| formula | space group | system | functional | remark | result | measured |
|---|---|---|---|---|---|---|
| silver indium iodide Ag3In2I5 | C2/m, No. 12 | - | DFT (PBEsol) | - | volume 31 Å³ per atom | - |
| Pd2HgCu3 intermetallic | P4/mmm, No. 123 | - | DFT (r2SCAN) | - | volume 14 Å³ per atom | - |
| Cu2ZnSnS4 | I-42m | - | hybrid DFT (HSE06) | - | calculated smallest direct gap 1.161 eV | - |
| YLuPAsO8 | I-4m2, No. 119 | - | DFT (r2SCAN) | - | volume 12 Å³ per atom | - |
| MgZn2Se3 | P3m1 | - | HLE16 | - | electron effective mass 0.22 electron masses | - |
| TiSi2C3 | P3m1 | - | DFT (PBEsol) | - | elastic Debye temperature 720.1 K | - |
| MgAg2SiS4 | I-4, No. 82 | - | AM05 | - | hole mass (harmonic mean over directions) 1.125 m_e | - |
| Nb2Ta intermetallic | C2/m, No. 12 | +1.5% [100] uniaxial strain, lateral dimensions fixed | hybrid DFT (HSE06) | without LO-TO splitting | highest zone-center phonon 188 cm⁻¹ | - |
| CdSbCl | P2_1/m, No. 11 | - | SCAN+rVV10 | doubtful: this method may have relaxed the cell to another structure than the given one | calculated band gap 0.4 eV | - |
| SbInSe2 | R-3m | - | DFT (PBEsol) | without LO-TO splitting | highest zone-center phonon 143 cm⁻¹ | - |
| In3Al2AsSb4 | R3m | - | SevenNet-l3i5 (machine-learned potential) | - | elastic constant C44 13.08 GPa; Poisson's ratio (Hill average) 0.338; Vickers hardness (empirical estimate) 2.357 GPa; longitudinal speed of sound in a polycrystal 3.610 km/s; transverse speed of sound in a polycrystal 1.787 km/s; elastic Debye temperature 186.9 K | - |
| sodium cadmium iridium hydride NaCdIrH6 | F-43m, No. 216 | constrained to the NaMgIrH6 lattice | DFT (r2SCAN) | without LO-TO splitting | highest zone-center phonon 2166 cm⁻¹ | - |
| strontium silver lead chloride SrAg2PbCl6 | R-3, No. 148 | uniaxial strain ∥ [1-100]: +1.5% | DFT (LDA) | without LO-TO splitting | highest zone-center phonon 249 cm⁻¹ | - |
| magnesium cadmium zinc selenide MgCd2ZnSe4 | R3m, No. 160 | - | HSE03 | - | calculated band gap 1.7 eV | - |
| Sn2GeSi5 | Cmm2, No. 35 | - | DFT (r2SCAN) | - | electron effective mass 0.32 electron masses | - |
| Cd4Hg2S3Te3 | Cm, No. 8 | - | Stillinger-Weber (force field) | - | shear modulus (Hill average) 23.16 GPa; Young's modulus (Hill average) 60.37 GPa; Poisson's ratio (Hill average) 0.303; longitudinal speed of sound in a polycrystal 3.600 km/s; transverse speed of sound in a polycrystal 1.914 km/s; elastic Debye temperature 207.0 K | - |
| face-centered cubic gold | - | +3% [001] uniaxial strain, lateral dimensions fixed | r2SCAN+SOC | - | density of states within about 0.2 eV of the Fermi level 0.287 states/eV per atom; mean Fermi velocity 13.45 10⁵ m/s; Drude plasma energy (mean over directions) 8.790 eV; Drude plasma energy (in the basal plane) 8.789 eV; Drude plasma energy (along c) 8.791 eV; resistivity times mean free path, ρλ (mean over directions) 8.641 10⁻¹⁶ Ω m² | unstrained Au (Fm-3m): plasma energy 9 eV (Drude, interband term separate), plasma energy 9.01 eV (unscreened Drude value), plasma energy 8.89 eV (Drude fit to optical data) |
| Cd2Si2PSbAs2 | C2, No. 5 | uniaxial strain ∥ [010]: +2% | DFT (r2SCAN) | - | volume 25 Å³ per atom | - |
| rhombohedral potassium niobate | R3m, No. 160 | uniaxial strain ∥ [11-20]: +1.5% | DFT (r2SCAN) | - | energy relative to the unstrained cell 0.793 meV/atom; uniaxial stress, positive in tension 1.727 GPa | - |
| Ga4B3P7 | R3m | - | B3PW91 | - | calculated smallest direct gap 2.344 eV | - |
| ZnSiS3 | R-3, No. 148 | - | SevenNet-l3i5 (machine-learned potential) | - | bulk modulus 29 GPa | - |
| Ag3TaSSe3 | R3m, No. 160 | -2.25% (0001) biaxial strain, out-of-plane dimension fixed | hybrid DFT (HSE06) | - | calculated band gap 2.5 eV | - |
| Hf2Ga intermetallic | I4/mmm, No. 139 | - | hybrid DFT (HSE06) | doubtful: it includes the strain energy of another functional's geometry | formation energy -0.4 eV per atom | - |
| In2Ga2As3Sb | P3m1, No. 156 | uniaxial strain ∥ [1-100]: -0.8% | DFT (r2SCAN) | - | mean transverse strain 0.216 % | - |